When near-interface V_O, SiO₂ on the polar faces of Al₀.₂₅Ga₀.₇₅N (1.8 Å into amorphous SiO₂ from interface 2 (N face, (0001̄), of Al₀.₂₅Ga₀.₇₅N against SiO₂), site bonded to 1 Ga + 1 Si) is calculated with HISS (remark: one site in one model; shallow levels aren't counted; the defect moves or rebonds away from this site), the stable charge with the Fermi level at the VBM of Al0.25Ga0.75N is 2 e and the stable charge with the Fermi level at the CBM of Al0.25Ga0.75N is 0.00 e.